Simulation summary

Co at the (11-22)[1-100] symmetric tilt grain boundary of hcp Ru (solute replacing Ru at 2.3 Å from the GB plane, coverage of 1 atom per 0.95 nm²) was studied in r2SCAN (remark: this method missed its lab check), where its solute binding energy relative to a substitutional site in bulk Ru, negative if bound equals -0.04 eV.